Computed values

[DFT-PBEsol] intermetallic Hf2Au2In(100) slab (space group P4_2/mnm), film thickness 11.2 Å: near-Fermi-level density of states (DOS, window half-width ≈ 0.2 eV) = 0.797 states/eV per atom